DFT results

compound; symmetry; theory; result
indium oxyfluoride; #70; r2SCAN; "5s-projected electron count per In site in the occupied bands 0.5; occupied In 5s band centre relative to the VBM -4.79 eV; 5p-projected electron count per In site in the occupied bands 0.6; occupied In 5p band centre relative to the VBM -3.25 eV; 2p-projected electron count per O site in the occupied bands 4.9; occupied O 2p band centre relative to the VBM -1.94 eV"
CaNi3P2; C2/m; r2SCAN; "small-sphere absorption in water over the 400–700 nm range 23 μm²/μm³; small-sphere absorption in water over the 700–1350 nm range 7.7 μm²/μm³"